## α-quartz SiO2 (10-10) slab, vicinal silanol coverage 7.6 nm⁻², etch step (*O)SiF3 + HF(g) → *OH + SiF4(g) (HF breaking the last Si-O back bond, with a neighbouring group of the surface as the proton's relay; once the site has reacted with 2 HF), simulation cell of 1.31 nm²
r2SCAN+rVV10 results
remark: other bonds change too
vacuum-aligned highest occupied level of the product slab, free of gaseous products: -8.09 eV
E_LUMO of the reacted slab (E_vac = 0, any gas product removed): -1.83 eV
change in supercell dipole along the outward surface normal, from the pre-reaction surface to the post-reaction surface free of gaseous products: 0.28 e Å